Computed values

Task: estimate the DD-RSH-CAM with spin-orbit coupling result for Ag2ZnSiO4 (space group Pc).
Answer: theoretical energy gap 3.62 eV